Calculated properties

PET-OMat-S (machine-learned potential) predicts that the Si_Al defect (site 3 of 3) in GaAl3As4 (space group P2/m) (1 in 12) has a substitution energy of 0.69 eV. GGA-PBEsol predicts that the Mo_Nb defect in niobium monoarsenide (space group I41md) (5.56% Mo) has an a of 3.434 angstrom, a c of 11.57 angstrom, a ⟨d⟩ from the doped site to its 6 NNs of 2.580 angstrom and a per-atom volume change ΔV/V0 of -0.434 %. MACE-MPA-0 (machine-learned potential) gives AlIn3As4 (space group P-43m) a formation energy of -0.29 eV per atom. PBE+D3 gives a (0001)-oriented film of trigermanium tetranitride (about 8 Å thick, with P for the outermost N) a calculated band gap Eg of 0.91 eV. r²SCAN gives the Ru_Fe defect in filled skutterudite SrFe4Sb12 (25% Ru) a net μ_spin per cell of 1.986 Bohr magnetons and a maximum local spin moment of 1.098 Bohr magnetons. HSE06@PBE gives the MgZn3O4(11-20) surface (space group P3m1) (4.9 Å film) a valence band maximum below the vacuum level of 7.31 eV. r²SCAN predicts that InGaAl6B4As12 (space group P1) has a calculated band gap Eg of 0.77 eV. PET-MAD-S 1.6 (machine-learned potential) gives the phi-AgIn2(101) surface (space group I4/mcm) (4.4 Å film) a surface formation energy of 0.61 J/m2.